We ran DFT (r2SCAN) on the 193Ir Mössbauer effect in IrGe4 (#68) and found that its iridium isomer shift referenced to metallic iridium is 0.12 mm/s.

We ran DFT (r2SCAN) on the 193Ir Mössbauer effect in AgIr2Y5 (#140) and found that its iridium isomer shift referenced to metallic iridium is 2.57 mm/s.